Compound, Symmetry, Theory, Result
Zr3MoN5, C2/m, r2SCAN, E_f -1.47 eV atom⁻¹
Mg3VO4, P2/c, r2SCAN, E_f -2.79 eV atom⁻¹
(100) ordered YSb0.75As0.25 surface, Pm-3m, r2SCAN+rVV10, surface energy 0.74 J/m2
BiRuO4, Pbcn, HSE06, calculated energy band gap 1.46 eV
CuRuO3, P-1, r2SCAN, V/N 10.5 Å^3/atom
BaNb2Co2As4, Imma, r2SCAN+rVV10, V/N 20.5 Å^3/atom
Ga3P4, Cm, r2SCAN+rVV10, E_f -0.41 eV atom⁻¹
elpasolite Rb2KScF6, Fm-3m, r2SCAN, E_f -3.56 eV atom⁻¹